First-principles data

| Formula | Case | Functional | Result |
|---|---|---|---|
| product-side complex on the gas-phase ligand-exchange pathway from BHBr₂ + AlH₃ to BH₂Br + AlH₂Br | spin singlet | ωB97X-D3(BJ) | entropy with respect to the infinitely separated reactants (298 K, 1 bar) -136.2 J/(mol K); boron–aluminum interatomic distance for the additional bond joining the reactants 2.43 Å; Mayer bond order for the additional inter-reactant B-Al bond 0.22; boron–hydrogen interatomic distance for the additional bond joining the reactants 1.27 Å; Mayer bond order for the additional inter-reactant B-H bond 0.56; bromine–aluminum interatomic distance for the additional bond joining the reactants 2.35 Å |
| an intermediate of the gas-phase ligand exchange MoO2Cl2 + BBr3 → MoO2BrCl + BBr2Cl | singlet, with both the old and the new bonds | ωB97X-D3(BJ) | entropy with respect to the infinitely separated reactants (298 K, 1 bar) -164.9 J/(mol K); sum of Hirshfeld charges on the atoms of the first reactant 0.10 e |
| reactant complex (RC) of the protolysis SiHCl₂OH(g) + H₂O(g) → SiHCl(OH)₂(g) + HCl(g) | spin singlet | ωB97X-D3(BJ) | entropy with respect to the infinitely separated reactants (298 K, 1 bar) -125.3 J/(mol K); sum of Hirshfeld charges on the atoms of the first reactant -0.10 e |
| reactant complex (RC) of the protolysis In(OH)₂Cl(g) + H₂O(g) → In(OH)₃(g) + HCl(g) | spin singlet | ωB97X-D3(BJ) | entropy with respect to the infinitely separated reactants (298 K, 1 bar) -127.8 J/(mol K); sum of Hirshfeld charges on the atoms of the first reactant -0.20 e |
| pre-reaction complex for the gas-phase abstraction reaction Ga(C₂H₅)₃ + Cl → Ga(C₂H₄)(C₂H₅)₂ + HCl | in the doublet electronic state | ωB97X-D3(BJ) | entropy with respect to the infinitely separated reactants (298 K, 1 bar) -109.8 J/(mol K); gallium–chlorine interatomic distance for the additional bond joining the reactants 2.20 Å; Mayer bond order for the additional inter-reactant Ga-Cl bond 0.98; sum of Hirshfeld charges on the atoms of the first reactant 0.29 e; net spin population on the first reactant fragment 0.97 |
| reactant complex (RC) of the protolysis Nb(CH₃O)Cl₄(g) + CH₃OH(g) → Nb(CH₃O)₂Cl₃(g) + HCl(g) | spin singlet | ωB97X-D3(BJ) | entropy with respect to the infinitely separated reactants (298 K, 1 bar) -156.7 J/(mol K); sum of Hirshfeld charges on the atoms of the first reactant -0.18 e |
| the reactant complex of the gas-phase protolysis RhCl(PF3)2 + H2O2 → Rh(OOH)(PF3)2 + HCl | singlet | ωB97X-D3(BJ) | entropy with respect to the infinitely separated reactants (298 K, 1 bar) -167.1 J/(mol K); sum of Hirshfeld charges on the atoms of the first reactant -0.10 e |
| reactant complex of the gas-phase abstraction Ir(EtCp)(CO)2 + O → Ir(cyclo[C(CHCH3)CHCHCHCH])(CO)2 + OH | triplet state | ωB97X-D3(BJ) | entropy with respect to the infinitely separated reactants (298 K, 1 bar) -117.4 J/(mol K); iridium–oxygen interatomic distance for the additional bond joining the reactants 2.37 Å; Mayer bond order for the additional inter-reactant Ir-O bond 0.47; sum of Hirshfeld charges on the atoms of the first reactant 0.29 e; net spin population on the first reactant fragment 0.58 |
| the reactant complex of the gas-phase abstraction Ti(CH3CH(CH3)O)4 + H → Ti(CH3CH(CH3)O)3(CH3C(CH3)O) + H2 | doublet | ωB97X-D3(BJ) | entropy with respect to the infinitely separated reactants (298 K, 1 bar) -70.9 J/(mol K); sum of Hirshfeld charges on the atoms of the first reactant -0.03 e; net spin population on the first reactant fragment 0.05 |
| reactant-side complex (gas-phase insertion, MoCl₅ + SiHCl → Mo(SiHCl₂)Cl₄) | in the doublet electronic state | ωB97X-D3(BJ) | entropy with respect to the infinitely separated reactants (298 K, 1 bar) -171.6 J/(mol K); molybdenum–hydrogen interatomic distance for the additional bond joining the reactants 1.77 Å; Mayer bond order for the additional inter-reactant Mo-H bond 0.57; sum of Hirshfeld charges on the atoms of the first reactant -0.01 e; net spin population on the first reactant fragment 1.04 |
| reactant complex (RC) of the protolysis Al(CH₃O)(CH₃)Cl(g) + CH₃OH(g) → Al(CH₃O)₂Cl(g) + CH₄(g) | spin singlet | ωB97X-D3(BJ) | entropy with respect to the infinitely separated reactants (298 K, 1 bar) -157.7 J/(mol K); sum of Hirshfeld charges on the atoms of the first reactant -0.30 e |
| the reactant complex of the gas-phase protolysis MoBr4 + CH3CH(CH3)OH → Mo(CH3CH(CH3)O)Br3 + HBr | triplet | ωB97X-D3(BJ) | entropy with respect to the infinitely separated reactants (298 K, 1 bar) -165.4 J/(mol K); sum of Hirshfeld charges on the atoms of the first reactant -0.18 e; net spin population on the first reactant fragment 1.96 |
| product complex of the gas-phase reaction MoOCl4 + Si(OH)3(Si(OH)3) → MoO(Si(OH)3)Cl3 + SiCl(OH)3 | singlet; second reactant: a molecular model of an oxygen vacancy, which is an Si-Si bond; surface modeled: silica | ωB97X-D3(BJ) | entropy with respect to the infinitely separated reactants (298 K, 1 bar) -190.3 J/(mol K); molybdenum–oxygen interatomic distance for the additional bond joining the reactants 2.40 Å; Mayer bond order for the additional inter-reactant Mo-O bond 0.22; chlorine–silicon interatomic distance for the additional bond joining the reactants 2.65 Å; Mayer bond order for the additional inter-reactant Cl-Si bond 0.24; sum of Hirshfeld charges on the atoms of the first reactant -0.21 e |
| reactant complex (RC) for the ligand-exchange reaction W(CH₃)₃Br₂ + Al(CH₃)₃ → W(CH₃)₄Br + Al(CH₃)₂Br in the gas phase | in the doublet electronic state | ωB97X-D3(BJ) | entropy with respect to the infinitely separated reactants (298 K, 1 bar) -159.3 J/(mol K); sum of Hirshfeld charges on the atoms of the first reactant 0.26 e; net spin population on the first reactant fragment 0.99 |
| product complex for the gas-phase protonolysis reaction ZrF₄ + HBr → ZrBrF₃ + HF | spin singlet | ωB97X-D3(BJ) | entropy with respect to the infinitely separated reactants (298 K, 1 bar) -113.4 J/(mol K); sum of Hirshfeld charges on the atoms of the first reactant -0.03 e |
| reactant complex (RC) for TaBr₅ + HN(CH₃)₂ → Ta(N(CH₃)₂)Br₄ + HBr (protolysis, gas phase) | spin singlet | ωB97X-D3(BJ) | entropy with respect to the infinitely separated reactants (298 K, 1 bar) -178.3 J/(mol K); sum of Hirshfeld charges on the atoms of the first reactant -0.21 e |
| product complex of the gas-phase ligand exchange Ga(CH3)3 + Al(N(CH3)2)3 → Ga(N(CH3)2)(CH3)2 + Al(N(CH3)2)2(CH3) | spin singlet | ωB97X-D3(BJ) | entropy with respect to the infinitely separated reactants (298 K, 1 bar) -213.7 J/(mol K); gallium–nitrogen interatomic distance for the additional bond joining the reactants 2.03 Å; Mayer bond order for the additional inter-reactant Ga-N bond 0.58; sum of Hirshfeld charges on the atoms of the first reactant -0.14 e |
| reactant complex of the gas-phase ligand exchange Cu(dmap)2 + Zn(C2H5)2 → Cu(C2H5)(dmap) + Zn(C2H5)(dmap) | doublet; dmap: 1-dimethylamino-2-propoxide | ωB97X-D3(BJ) | entropy with respect to the infinitely separated reactants (298 K, 1 bar) -203.2 J/(mol K); sum of Hirshfeld charges on the atoms of the first reactant 0.22 e; net spin population on the first reactant fragment 1.00 |
| the product complex of the gas-phase ligand exchange Ru(C2H5)Cp(CO)2 + BCl3 → RuCpCl(CO)2 + BCl2CH2CH3 | singlet | ωB97X-D3(BJ) | entropy with respect to the infinitely separated reactants (298 K, 1 bar) -171.3 J/(mol K); sum of Hirshfeld charges on the atoms of the first reactant 0.35 e |
| intermediate in the gas-phase ligand-exchange reaction Mo(CH₂CHCH₂)₄ + BH₃ → MoH(CH₂CHCH₂)₃ + BH₂CH₂CHCH₂ | S = 0, new bonds formed and old bonds not yet broken | ωB97X-D3(BJ) | entropy with respect to the infinitely separated reactants (298 K, 1 bar) -137.5 J/(mol K); sum of Hirshfeld charges on the atoms of the first reactant 0.30 e |